Simulation summary

According to PBEsol on rescaled r2SCAN geometries, a Clᵢ center in Hf (#194) (at 1 bar Cl₂, assuming no compound formation) (remark: not checked against measurements; beyond the dilute limit, so only a formal value) has a log10 of the solubility in Cl atoms per host atom (100 °C) of 4.5, a log10 of the solubility in Cl atoms per host atom (400 °C) of 0.3 and a log10 of the solubility in Cl atoms per host atom (800 °C) of -1.6.

According to RPBE//rev-vdW-DF2, the reaction TaF₅* + Si* -> TaF₄* + SiF* on silicon-terminated TaSi₂(10-12) precovered with 11.8 Si/nm² (1.53 nm² surface supercell) (remark: the surface itself rearranges; the barrier may be too low, as DFT didn't follow the whole path; DFT didn't follow the whole path) has an activation barrier from the separately adsorbed reactants of 0.93 eV.